Computed values

1. InB3P4 in I-42m, (100) surface: r²SCAN E$_{vac}$ − E$_{VBM}$ 5.5 eV
2. trigonal Bi$_{2}$MgO$_{6}$ (magnesium bismuthate) in P-31m, (0001) facet: r²SCAN E$_{vac}$ − E$_{VBM}$ 8.9 eV